Q: What does ωB97X-D3(BJ) give for gaseous Mo(vtms)(CO)4⁻ (doublet, anion of: tetracarbonyl(vinyltrimethylsilane)molybdenum)?
A: The Hirshfeld charge q(Mo) is 0.23 e, the Hirshfeld charge on the vinyltrimethylsilane ligand is -0.38 e, the least positive Hirshfeld partial charge among the CO ligands is -0.25 e, the most positive stockholder (Hirshfeld) charge on a single carbon monoxide ligand is -0.18 e, the unpaired spin population on molybdenum from Hirshfeld analysis is 0.28 and the Hirshfeld spin population on the vinyltrimethylsilane ligand is 0.30.

Task: estimate the ωB97X-D3(BJ) result for gaseous MoCl5(thf)⁺ (singlet, cation of: pentachloro(tetrahydrofuran)molybdenum).
Answer: Hirshfeld charge q(Mo) 0.78 e, lowest Hirshfeld partial charge on any Cl atom -0.04 e, Hirshfeld charge of the most positive chlorine atom 0.05 e and Hirshfeld group charge of tetrahydrofuran 0.32 e